pseudomorphic Al0.25Ga0.75N/GaN(0001), N vacancy with added H (charge 0; 0.9 Å into the GaN from the interface at the Ga face (0001) of GaN; nearest its centre are H at 0.0 Å, Ga at 1.7 Å and Ga at 1.7 Å) in a stack
functional: PBEsol on HSE06 geometries
remark: atoms' shifts narrowly missed their lab check; one small model of the interface; the alloy is an ordered stand-in
defect-induced N 1s BE shift without final-state effects (one atom 3.4 Å from the defect center, lower signed value of the 2 site types there): 0.08 eV
defect-induced ΔE_B(N 1s) (initial state, one atom 3.4 Å from the defect center, higher of 2 distinct values there): 0.28 eV
mean initial-state Ga 2p core-level shift (CLS) in binding energy due to the defect for 2 atoms at 3.5 Å from its centre: 0.05 eV

cleavage of the Ge–Ge bond in GeH2(GeH3)-GeH3 (Ge cluster model) by F⁻ in aqueous solution, 1 further explicit water, etchant at 1 mol/L, direct path with no adduct
functional: ωB97M-V/C-PCM//B3LYP-D4
remark: this method missed its lab check; the change with temperature is unreliable; with so few waters the barrier may be far off; ωB97M-V's barriers for Ge and SiGe are far above those from measured etch rates
log₁₀(k_TST/s⁻¹) per bond (80 °C, [etchant] = 1 M): -4.8

ReF5 + CH3F abstraction channel of the gas-phase ReF6 + CH3 reaction
functional: transition-state theory with Eckart tunneling on CCSD(T)//ωB97X-D3(BJ)
remark: not checked against measurements; a large T1 diagnostic; strong spin-orbit coupling is left out; its basis overbinds saddles with such heavy atoms, so the barrier is probably too low
base-10 logarithm of the limiting high-pressure rate constant k_∞ in cm³ molecule⁻¹ s⁻¹ at 100 °C: -17.1
base-10 logarithm of the limiting high-pressure rate constant k_∞ in cm³ molecule⁻¹ s⁻¹ at 200 °C: -16.0
base-10 logarithm of the limiting high-pressure rate constant k_∞ in cm³ molecule⁻¹ s⁻¹ at 300 °C: -15.3
base-10 logarithm of the limiting high-pressure rate constant k_∞ in cm³ molecule⁻¹ s⁻¹ at 400 °C: -14.7

Ge-doped BAs (F-43m, 3.12% of As sites substituted, 1.1×10²¹ cm⁻³), periodic array of neutral dopants, at the undoped r2SCAN lattice, no spin-orbit coupling
functional: HSE06 on r2SCAN geometries
remark: not checked against measurements
ratio of doped to pristine band group velocity at the Fermi level, with supercell folding corrected for: 1
band-unfolding weight on the Fermi surface: 94 %
Ge character of the band at the Fermi surface: 5.0 %
Fermi-surface band character from the original atom on the dopant site, before substitution: 1.7 %